We ran hybrid DFT (HSE06) on a neutral Al vacancy in MnAu2Al (P63/mmc) (32-atom cell) and found that its density of states within about 0.4 eV of the Fermi energy is 0.246 states/eV per atom, its near-EF spin polarization is -1.27 %, its cell spin magnetic moment is 36.12 μB and its maximum atom-resolved spin moment is 4.573 μB.
We ran PET-OMat-S+D3(BJ) (machine-learned potential) on a sheet of ZrSn2S5Se (Cm) (2 layers) and found that its cleavage energy Ecl is 0.3 J/m^2.